First-principles data

HSE06+D3 run on monoclinic ZnSn4MgO6 (Cm, #8), two-dimensional (2D) nanosheet, 1 layer finished: computed minimum direct band gap = 3.264 eV
DFT (r2SCAN) run on tetragonal AuKH3 (I4/mmm, #139), Sr_K, 1 in 8 (remark: doubtful) finished: M_tot per cell = 0.407 μ_B, largest atomic spin magnetic moment = 0.019 μ_B
DFT (r2SCAN) run on tetragonal CoBaSi(100) (P4/nmm, #129), 9.7 Å film finished: workfunction = 2.6 eV
DFT-PBEsol run on IrTaTi2, (110)-oriented film, about 9 Å thick, with Rh for the outermost Ir finished: D(E) averaged from about 0.2 eV below to about 0.2 eV above EF = 0.992 states/eV per atom
SOGGA run on Heusler NbCo2Al (Fm-3m), (110) surface, 8.3 Å film finished: D(E) averaged from about 0.2 eV below to about 0.2 eV above EF = 0.833 states/eV per atom, spin polarisation near the Fermi level = 9.28 %, largest atomic spin magnetic moment = 0.476 μ_B
rVV10 run on NbW3S4Te4 (Pm), Sc substituting for W (next to 1 S), 1 in 6 finished: D(E) averaged from about 0.4 eV below to about 0.4 eV above EF = 0.562 states/eV per atom
r²SCAN+SOC run on orthorhombic Pt5Rh6Ta (Cmmm, #65), Ag_Pt (site 2 of 3), 1 in 15 finished: D(E) averaged from about 0.4 eV below to about 0.4 eV above EF = 1.063 states/eV per atom
SCAN+rVV10 run on tetragonal gallium arsenide(100) (P4_2/mnm, #136), 6.9 Å film finished: computed energy gap = 1.0 eV [experimental value: bulk GaAs (ZnS type, F-43m): band gap 1.35 eV (298 K)]
DFT (LDA) run on tetragonal LaMg8(110) (I4/mmm, #139), 13.6 Å film finished: D(E) averaged from about 0.2 eV below to about 0.2 eV above EF = 0.636 states/eV per atom
DFT (LDA) run on C40 tantalum digermanide(11-20), 9.1 Å film finished: workfunction = 4.4 eV
DFT-PBEsol run on monoclinic HgCdTl4Se4 (P2/m, #10) finished: computed energy gap = 0.2 eV
hybrid DFT (HSE06) run on BaCa2Mg (P4/mmm), In substituting for Mg, 1 in 8 finished: substitution energy E_sub = -0.9 eV
hybrid DFT (HSE06) run on trigonal WTaSe3Te (P3m1, #156), Bi_Ta (next to 3 Se and 3 Te), 1 in 8 (remark: doubtful: the cells may differ in a second way, such as a distortion that only some of them made, so their differences needn't come from the stated change) finished: D(E) averaged from about 0.4 eV below to about 0.4 eV above EF = 0.243 states/eV per atom
MS-B86bl run on orthorhombic TlNa4I5(010) (Immm, #71), 6.6 Å film finished: EA = 1.8 eV
DFT-PBEsol run on monoclinic Lu2Na2SO3 (C2, #5) (remark: doubtful: the cell's symmetry or starting geometry may have kept it from a lower structure) finished: NaLuO2–NaLuS2 mixing energy (I41/amd endmembers as reference) = 160.2 meV per atom
hybrid DFT (HSE06) run on tetragonal TlLi2AsS4(100) (I-42m, #121), 16.5 Å film finished: computed energy gap = 2.5 eV